DFT results

Calculations on P6/mmm MgB2(0001) on Pmc21 InGaN2(100) [wurtzite (11-20)] with r2SCAN+rVV10 (remark: this method failed a lab check: work of separation) yield a work of interfacial separation of 3.02 J m-2.